transition-state theory on r²SCAN+rVV10 predicts that Ta_1 on clean MgO(100) (remark: this method missed its lab check on barriers; assumes that the spin changes freely along the path; functionals disagree on its spin) has a rate per path of hopping in the easiest direction (25 °C) of 650 s⁻¹, a rate per path of hopping in the easiest direction (100 °C) of 48000 s⁻¹, a rate per path of hopping in the easiest direction (250 °C) of 6.5e+06 s⁻¹ and a rate per path of hopping in the easiest direction (400 °C) of 9.8e+07 s⁻¹.
transition-state theory on RPBE with r²SCAN+rVV10's prefactor predicts that a single tungsten adatom on Mo(110) whose surface layer is a quarter Au (remark: not checked against measurements; the adatom is metastable, as it's lower once it enters or rearranges the surface; the added element's arrangement is assumed) has a rate per path of hopping in the easiest direction (25 °C) of 1.7e-10 s⁻¹, a rate per path of hopping in the easiest direction (100 °C) of 4.8e-06 s⁻¹, a rate per path of hopping in the easiest direction (250 °C) of 0.57 s⁻¹ and a rate per path of hopping in the easiest direction (400 °C) of 370 s⁻¹.
transition-state theory on rev-vdW-DF2 with r²SCAN+rVV10's prefactor gives Hf_1 on clean TiC(100) (remark: the same calculation in r2SCAN+rVV10 missed its lab check on barriers) a rate per path of hopping in the easiest direction (25 °C) of 6000 s⁻¹, a rate per path of hopping in the easiest direction (100 °C) of 410000 s⁻¹, a rate per path of hopping in the easiest direction (250 °C) of 5.1e+07 s⁻¹ and a rate per path of hopping in the easiest direction (400 °C) of 7.5e+08 s⁻¹.
transition-state theory on RPBE with r²SCAN+rVV10's prefactor gives a single Al adatom on Au(111) under 1.5% of biaxial tension (remark: not checked against measurements; the adatom is metastable, as it's lower once it enters or rearranges the surface) a rate per path of hopping in the easiest direction (25 °C) of 1.6e+11 s⁻¹.
transition-state theory on r²SCAN+rVV10 gives a single Sb adatom on Si(100)-(2×1), with one H on each dimer atom (remark: this method missed its lab check on barriers; the search for paths was incomplete; a lower route may have been missed) a rate per path of hopping in the easiest direction (25 °C) of 4.8e-21 s⁻¹, a rate per path of hopping in the easiest direction (100 °C) of 2.2e-14 s⁻¹, a rate per path of hopping in the easiest direction (250 °C) of 8.9e-07 s⁻¹ and a rate per path of hopping in the easiest direction (400 °C) of 0.015 s⁻¹.
transition-state theory on RPBE with r²SCAN+rVV10's prefactor predicts that an isolated gold adatom on the (110) surface of copper subjected to 1.5% tensile biaxial strain (remark: not checked against measurements) has a rate per path of hopping in the easiest direction (25 °C) of 4.5e+06 s⁻¹, a rate per path of hopping in the easiest direction (100 °C) of 5.7e+07 s⁻¹, a rate per path of hopping in the easiest direction (250 °C) of 1e+09 s⁻¹ and a rate per path of hopping in the easiest direction (400 °C) of 5.2e+09 s⁻¹.
transition-state theory on PBEsol with r²SCAN+rVV10's prefactor gives an isolated silver adatom on the (0001) surface of ruthenium subjected to 3% tensile biaxial strain (remark: not checked against measurements; only a scale, as the barrier is under 3 kT) a rate per path of hopping in the easiest direction (100 °C) of 8.6e+10 s⁻¹, a rate per path of hopping in the easiest direction (250 °C) of 1.8e+11 s⁻¹ and a rate per path of hopping in the easiest direction (400 °C) of 2.8e+11 s⁻¹.
transition-state theory on RPBE with rev-vdW-DF2's prefactor gives a single In adatom on bare cubic TaN(100), distorted (remark: the same calculation in r2SCAN+rVV10 missed its lab check on barriers; a soft, vacancy-free slab, unlike the real crystal) a rate per path of hopping in the easiest direction (25 °C) of 5.1e+07 s⁻¹, a rate per path of hopping in the easiest direction (100 °C) of 3.8e+08 s⁻¹, a rate per path of hopping in the easiest direction (250 °C) of 3.9e+09 s⁻¹ and a rate per path of hopping in the easiest direction (400 °C) of 1.4e+10 s⁻¹.
transition-state theory on rev-vdW-DF2 with r²SCAN+rVV10's prefactor predicts that a single Pb adatom on TiN(111), with a full layer of NH in the places of the next N (remark: the same calculation in r2SCAN+rVV10 missed its lab check on barriers; an idealized termination) has a rate per path of hopping in the easiest direction (25 °C) of 7.7e+06 s⁻¹, a rate per path of hopping in the easiest direction (100 °C) of 1.1e+08 s⁻¹, a rate per path of hopping in the easiest direction (250 °C) of 2.2e+09 s⁻¹ and a rate per path of hopping in the easiest direction (400 °C) of 1.2e+10 s⁻¹.
transition-state theory on PBEsol gives a single Cu adatom on one layer of pseudomorphic Ru on Pt(111) (remark: not checked against measurements; the added element's arrangement is assumed) a rate per path of hopping in the easiest direction (25 °C) of 1.4e+09 s⁻¹, a rate per path of hopping in the easiest direction (100 °C) of 6.2e+09 s⁻¹, a rate per path of hopping in the easiest direction (250 °C) of 3.5e+10 s⁻¹ and a rate per path of hopping in the easiest direction (400 °C) of 9.3e+10 s⁻¹.
transition-state theory on r²SCAN+rVV10 predicts that N_1 on Rh(100) (remark: this method missed its lab check on barriers; the program warned about an electronic state) has a rate per path of hopping in the easiest direction (25 °C) of 130 s⁻¹, a rate per path of hopping in the easiest direction (100 °C) of 17000 s⁻¹, a rate per path of hopping in the easiest direction (250 °C) of 4.3e+06 s⁻¹ and a rate per path of hopping in the easiest direction (400 °C) of 9.1e+07 s⁻¹.
transition-state theory on r²SCAN+rVV10 predicts that a lone indium adatom on otherwise adsorbate-free β-Si3N4(0001) (remark: this method missed its lab check on barriers; the adatom is metastable, as it's lower once it enters or rearranges the surface; the surface is metastable, as it has a lower form; the prefactor is assumed, and may be tenfold off) has a rate per path of hopping in the easiest direction (25 °C) of 39000 s⁻¹, a rate per path of hopping in the easiest direction (100 °C) of 2.2e+06 s⁻¹, a rate per path of hopping in the easiest direction (250 °C) of 2.3e+08 s⁻¹ and a rate per path of hopping in the easiest direction (400 °C) of 3.3e+09 s⁻¹.